Computed values

(10-10) Sc2InN3 surface (space group P-3m1, No. 164), 5.6 Å film by DFT-r2SCAN → average nearest-neighbour interatomic distance 2.031 Å, film thickness t from the outermost nuclear positions 4.475 Å, shortest interatomic distance 2.012 Å
(110) magnesium silicide surface (space group Fm-3m, No. 225), 11.2 Å film by DFT-PBEsol → average nearest-neighbour interatomic distance 2.703 Å, film thickness t from the outermost nuclear positions 9.044 Å, shortest interatomic distance 2.669 Å